[hybrid DFT (HSE06)] monoclinic In3P2As (space group Cm), neutral vacant arsenic site, cell size N_atoms = 30 (remark: doubtful): total spin magnetic moment of the cell = 1 Bohr magnetons
[PBE+D3(BJ)] trigonal WMoS3Se (space group P3m1), arsenic replacing selenium, 1-in-4 replacement (remark: doubtful): total spin magnetic moment of the cell = 0.384 Bohr magnetons, maximum spin magnetic moment on a single atom = 0.063 Bohr magnetons
[DFT (PBEsol)] CaMgS2 (space group R-3m), Ga substituting for Mg, 1 in 7: total spin magnetic moment of the cell = 1 Bohr magnetons, maximum spin magnetic moment on a single atom = 0.340 Bohr magnetons
[DFT (PBEsol)] BiSbSeTe2, neutral selenium antisite on the antimony site in a sheet, cell size N_atoms = 20 (remark: doubtful): total spin magnetic moment of the cell = 0.333 Bohr magnetons, maximum spin magnetic moment on a single atom = 0.062 Bohr magnetons
[mBJ] Ge3N4 (space group P31c), C substituting for N (site 1 of 4), 1 in 16: total spin magnetic moment of the cell = 1 Bohr magnetons, maximum spin magnetic moment on a single atom = 0.438 Bohr magnetons
[DFT (LDA)] WTe2, antimony replacing tellurium in a sheet, doped with 12.5% antimony, biaxially strained in-plane by +1% (remark: doubtful): total spin magnetic moment of the cell = 0.000 Bohr magnetons, maximum spin magnetic moment on a single atom = 0.000 Bohr magnetons
[mBJ] YScGaN3 (space group P3m1), Ge substituting for N (next to 3 Ga and 3 Sc), 1 in 12 (remark: doubtful): total spin magnetic moment of the cell = 1 Bohr magnetons
[LAK] rhombohedral Al4C3, neutral vacant aluminum site (site 2 of 2), cell size N_atoms = 28 (remark: doubtful): total spin magnetic moment of the cell = 0.366 Bohr magnetons, maximum spin magnetic moment on a single atom = 0.196 Bohr magnetons
[DFT (PBEsol)] trigonal Mg2Zn2SSe3 (space group P3m1), phosphorus replacing sulfur, 1-in-4 replacement (remark: doubtful: the moment doesn't fit the electron count, so bands are partly filled on this k-mesh): total spin magnetic moment of the cell = 0.778 Bohr magnetons, maximum spin magnetic moment on a single atom = 0.196 Bohr magnetons
[DFT (r2SCAN)] MgZnSn4O10 (space group Amm2), N substituting for O (next to 3 Sn and 1 Zn), 5% N: total spin magnetic moment of the cell = 1 Bohr magnetons, maximum spin magnetic moment on a single atom = 0.574 Bohr magnetons
[PBE+D3(BJ)] rhombohedral Al2SeS (space group R3m), chlorine replacing sulfur (site 1 of 2), 1-in-8 replacement (remark: doubtful: the moment doesn't fit the electron count, so bands are partly filled on this k-mesh): total spin magnetic moment of the cell = 0.876 Bohr magnetons, maximum spin magnetic moment on a single atom = 0.041 Bohr magnetons
[DFT (LDA)] tetragonal Ge5SiN8 (space group I-4), neutral vacant germanium site (site 1 of 2), cell size N_atoms = 28: total spin magnetic moment of the cell = 4 Bohr magnetons, maximum spin magnetic moment on a single atom = 0.501 Bohr magnetons